cubic TiS2 [Fd-3m] / PBEsol / unit-cell parameter a: 9.616 angstrom / ρ: 3.346 g/cc / mean NN distance: 2.407 angstrom / shortest center-to-vertex distance in the Ti coordination polyhedron: 2.407 angstrom / longest Ti–X distance (X = first-shell neighbor): 2.407 angstrom [measured: TiS2 (P-3m1): density = 3.22 g/cm³ (approximate)]
Sn5S3Se7 [Cm], under biaxial strain of +2.4% in the (010) plane / PBE+D3(BJ) / unit-cell parameter a: 13.91 angstrom / unit-cell parameter b: 3.758 angstrom / unit cell dimension c: 14.80 angstrom / ρ: 5.346 g/cc / mean NN distance: 2.671 angstrom / shortest center-to-vertex distance in the Sn coordination polyhedron: 2.602 angstrom
AgCu2Al [Imm2], -1.6% axial strain in the [001] direction / PBEsol / unit-cell parameter a: 3.710 angstrom / unit-cell parameter b: 3.798 angstrom / unit cell dimension c: 22.82 angstrom / ρ: 8.118 g/cc / mean NN distance: 2.607 angstrom / shortest center-to-vertex distance in the Ag coordination polyhedron: 2.655 angstrom
Sr2TiRuO6 [I4/m], -1.6% biaxial strain in the (001) plane / PBEsol / unit-cell parameter a: 5.414 angstrom / unit cell dimension c: 7.884 angstrom / ρ: 6.039 g/cc / mean NN distance: 2.066 angstrom / strain along the (001) plane normal: 1.237 %